Crystal, Space group, lab value, Theory, Bulk modulus K [GPa]
GaOsO₄, C2/m, -, r2SCAN, 191
IrPt7Si4, P-43m, -, r2SCAN, 238
LuHf₂IrGeAs, Pmmn, -, r2SCAN, 129
NaNbN2, P21/c, -, r2SCAN, 76
TlGaCl₆, P2₁2₁2, -, r²SCAN+rVV10, 10
MoZn₄In₇Sn₄Sb₁₅Br, P1, -, r²SCAN+rVV10, 45
Mg₆V₂O₉, P3̄1m, -, r²SCAN+U, 164
KZnP, P6₃/mmc, -, r²SCAN+rVV10, 44
LaAg₃O₄, Pm3̄n, -, r2SCAN, 138
Mg₄In₄SiTe₁₂, C2, -, r²SCAN+rVV10, 27
Co2GaGeSb, P3m1, -, r2SCAN, 133
CsRh₁₀Al₈Te₂, P4/mmm, -, r2SCAN, 89
marcasite-type cobalt diselenide, -, -, r²SCAN+rVV10, 105
ZnS, R3m, ZnS (phase not stated): bulk modulus = 77.6 GPa, r2SCAN, 78
NaLi₅Co₈Al₁₀, P4mm, -, r2SCAN, 33
C15 TaCo₂, -, -, r2SCAN, 228
Sc₁₂V₈C₁₉, R3m, -, r2SCAN, 185
silver bismuth disulfide, Fd3̄m, -, r²SCAN+rVV10, 72
Li₂ZnMo₂O₈, P1, -, r²SCAN+U, 26
Cs₂Ca₆Au₂SnSb₃, P4mm, -, r²SCAN+rVV10, 30
Hf₂IrZn, Fm3̄m, -, r2SCAN, 168
MnAl, Pnma, -, r2SCAN, 98
MgPt₃Cu₂, Cmmm, -, r2SCAN, 185
MgPtO₂(OH)₂, P2₁/c, -, r2SCAN, 164